Relaxed structures from a DFT study of Be on Al's site next to a vacancy of As in AlAs (F-43m)

They can include metastable forms, forms that only their symmetry keeps from distorting, and reference structures, such as a clean host or a free molecule. Many lattices were held, and may come from another functional. Learned potentials proposed many of the starting structures, and made any amorphous part.

A supercell with the defect (31 Al, 31 As and 1 Be atoms, charge +2), relaxed in r2SCAN:
63
Lattice="0 0 11.3573 0 11.3574 0 -11.3574 0 0" pbc="T T T"
Al -0.046 5.668 0.011
Al -8.508 8.565 0.011
Al -5.641 0.001 0.068
Al -2.84 2.802 0.068
As -1.423 4.251 1.427
As -9.964 7.124 1.378
As -7.091 9.941 1.427
As -1.433 9.951 1.436
As -9.946 1.387 1.474
As -4.322 1.483 1.496
As -4.226 7.106 1.474
Al -2.859 0.02 2.841
Al -0.036 2.836 2.842
Al -5.676 8.554 2.842
Al -8.45 0 2.877
Al -2.84 5.61 2.877
Al -0.025 8.543 2.861
Be -5.344 2.504 3.174
Al -8.838 5.999 3.167
As -7.022 1.483 4.195
As -4.323 4.182 4.195
As -1.419 1.41 4.269
As -9.946 4.205 4.291
As -7.044 7.106 4.292
As -1.43 7.083 4.258
As -9.922 9.947 4.258
As -4.25 9.937 4.268
Al -5.677 0.02 5.659
Al -8.45 2.802 5.678
Al -2.859 2.838 5.659
Al -5.641 5.61 5.678
Al -0.021 5.68 5.7
Al -8.519 8.539 5.7
Al -2.834 8.514 5.685
Al -11.353 11.351 5.685
As -9.922 1.421 7.089
As -4.25 1.41 7.099
As -1.432 4.243 7.085
As -7.091 4.251 7.095
As -9.941 7.102 7.095
As -4.261 7.083 7.089
As -1.42 9.938 7.098
As -7.082 9.951 7.086
Al -5.676 2.836 8.482
Al -0.025 2.818 8.493
Al -8.508 5.668 8.471
Al -2.818 5.68 8.497
Al -5.658 8.543 8.493
Al -0.004 8.523 8.513
Al -8.519 11.336 8.497
Al -2.834 11.351 8.522
As -7.044 1.387 9.93
As -4.226 4.205 9.93
As -9.964 4.301 9.912
As -7.142 7.124 9.912
As -1.422 7.101 9.934
As -9.941 9.941 9.934
As -1.429 1.421 9.953
As -4.26 9.947 9.953
Al -8.838 2.512 11.038
Al -5.351 5.998 11.038
Al -2.818 8.539 11.356
Al -0.021 11.336 11.356

A supercell with the defect (31 Al, 31 As and 1 Be atoms, charge +2), relaxed in HSE06:
63
Lattice="0 0 11.3573 0 11.3574 0 -11.3574 0 0" pbc="T T T"
Al -0.047 5.668 0.011
Al -2.818 8.54 -0.001
Al -8.508 8.566 0.011
Al -0.022 11.336 -0.001
Al -5.64 0 0.069
Al -2.839 2.801 0.069
As -1.423 4.251 1.428
As -9.967 7.128 1.377
As -7.09 9.941 1.428
As -1.434 9.952 1.435
As -9.948 1.383 1.475
As -4.323 1.484 1.499
As -4.222 7.109 1.475
Al -2.859 0.02 2.841
Al -0.037 2.836 2.843
Al -5.675 8.555 2.843
Al -8.449 0 2.878
Al -2.839 5.609 2.878
Al -0.027 8.545 2.859
Be -5.341 2.501 3.177
Al -8.846 6.007 3.177
As -7.02 1.484 4.195
As -4.323 4.179 4.195
As -1.419 1.409 4.269
As -9.949 4.204 4.296
As -7.042 7.109 4.296
As -1.429 7.084 4.257
As -9.922 9.947 4.257
As -4.249 9.937 4.269
Al -5.677 0.02 5.659
Al -8.449 2.801 5.679
Al -2.859 2.837 5.659
Al -5.64 5.609 5.679
Al -0.022 5.68 5.7
Al -8.518 8.54 5.7
Al -2.833 8.513 5.685
Al -11.352 11.351 5.685
As -9.922 1.422 7.089
As -4.249 1.409 7.099
As -1.434 4.244 7.083
As -7.09 4.251 7.095
As -9.941 7.102 7.095
As -4.261 7.083 7.089
As -1.419 9.937 7.099
As -7.083 9.952 7.084
Al -5.675 2.836 8.481
Al -0.027 2.82 8.491
Al -8.508 5.668 8.47
Al -2.818 5.68 8.496
Al -5.66 8.544 8.492
Al -0.004 8.522 8.514
Al -8.518 11.336 8.496
Al -2.833 11.351 8.523
As -7.042 1.383 9.927
As -4.223 4.204 9.927
As -9.967 4.302 9.908
As -7.143 7.127 9.909
As -1.423 7.102 9.934
As -9.941 9.942 9.934
As -1.429 1.422 9.952
As -4.261 9.947 9.953
Al -8.846 2.502 11.029
Al -5.341 6.007 11.029

A supercell with the defect (31 Al, 31 As and 1 Be atoms, charge +2), relaxed in PBEsol:
63
Lattice="0 0 11.3573 0 11.3574 0 -11.3574 0 0" pbc="T T T"
Al -0.052 5.671 0.007
Al -2.821 8.538 0.001
Al -8.512 8.571 0.007
Al -0.02 11.341 0
Al -2.836 2.797 0.073
Al -5.636 11.354 0.074
As -1.42 4.25 1.428
As -9.969 7.13 1.369
As -7.089 9.938 1.429
As -1.436 9.956 1.434
As -9.945 1.379 1.482
As -4.33 1.49 1.501
As -4.218 7.106 1.482
Al -2.862 0.023 2.84
Al -0.036 2.834 2.845
Al -5.673 8.554 2.845
Al -2.836 5.605 2.882
Al -0.025 8.544 2.856
Al -8.445 11.354 2.882
Be -5.341 2.502 3.177
Al -8.846 6.007 3.174
As -7.018 1.491 4.188
As -4.33 4.178 4.188
As -1.42 1.408 4.271
As -9.945 4.197 4.299
As -7.035 7.105 4.299
As -1.429 7.085 4.256
As -9.923 9.946 4.256
As -4.248 9.938 4.27
Al -5.678 0.023 5.655
Al -8.445 2.797 5.683
Al -2.862 2.838 5.656
Al -5.636 5.605 5.683
Al -0.02 5.679 5.695
Al -8.517 8.538 5.696
Al -2.833 8.512 5.685
Al -11.352 11.35 5.686
As -9.924 1.422 7.09
As -4.248 1.408 7.098
As -1.437 4.245 7.081
As -7.09 4.25 7.098
As -9.945 7.106 7.089
As -4.262 7.084 7.09
As -1.42 9.938 7.098
As -7.083 9.955 7.081
Al -5.673 2.834 8.482
Al -0.026 2.823 8.492
Al -8.512 5.672 8.465
Al -2.822 5.678 8.498
Al -5.663 8.542 8.494
Al -0.006 8.523 8.512
Al -8.517 11.34 8.498
Al -2.833 11.35 8.523
As -7.035 1.379 9.931
As -4.219 4.197 9.93
As -9.969 4.309 9.906
As -7.15 7.129 9.907
As -1.428 7.106 9.931
As -9.945 9.947 9.93
As -1.429 1.423 9.951
As -4.262 9.946 9.952
Al -8.846 2.504 11.03
Al -5.344 6.006 11.03

A supercell with the defect (31 Al, 31 As and 1 Be atoms, charge +2), relaxed in RPBE:
63
Lattice="0 0 11.3573 0 11.3574 0 -11.3574 0 0" pbc="T T T"
Al -0.053 5.672 0.007
Al -2.827 8.534 0.004
Al -8.512 8.572 0.006
Al -0.015 11.345 0.004
Al -2.836 2.797 0.073
Al -5.636 11.354 0.074
As -1.42 4.25 1.428
As -9.962 7.122 1.366
As -7.09 9.937 1.428
As -1.436 9.955 1.435
As -9.937 1.388 1.485
As -4.338 1.499 1.498
As -4.227 7.098 1.484
Al -2.867 0.028 2.836
Al -0.036 2.834 2.845
Al -5.673 8.554 2.845
Al -2.836 5.605 2.881
Al -0.021 8.539 2.854
Al -8.445 11.354 2.882
Be -5.353 2.514 3.165
Al -8.83 5.991 3.158
As -7.02 1.499 4.18
As -4.338 4.181 4.18
As -1.421 1.409 4.27
As -9.937 4.194 4.291
As -7.033 7.097 4.291
As -1.427 7.083 4.255
As -9.921 9.945 4.256
As -4.248 9.94 4.27
Al -5.682 0.028 5.651
Al -8.445 2.797 5.682
Al -2.867 2.842 5.651
Al -5.636 5.605 5.682
Al -0.016 5.675 5.691
Al -8.513 8.533 5.692
Al -2.833 8.512 5.685
Al -11.351 11.35 5.685
As -9.922 1.423 7.091
As -4.248 1.409 7.097
As -1.437 4.244 7.082
As -7.09 4.25 7.099
As -9.944 7.105 7.088
As -4.263 7.083 7.091
As -1.42 9.938 7.098
As -7.083 9.955 7.083
Al -5.673 2.834 8.482
Al -0.021 2.825 8.497
Al -8.512 5.672 8.464
Al -2.827 5.675 8.503
Al -5.664 8.539 8.497
Al -0.006 8.523 8.513
Al -8.515 11.345 8.503
Al -2.833 11.351 8.524
As -7.033 1.388 9.939
As -4.227 4.194 9.939
As -9.962 4.313 9.914
As -7.153 7.122 9.914
As -1.43 7.105 9.931
As -9.945 9.948 9.931
As -1.428 1.423 9.953
As -4.263 9.945 9.954
Al -8.83 2.521 11.045
Al -5.361 5.991 11.045
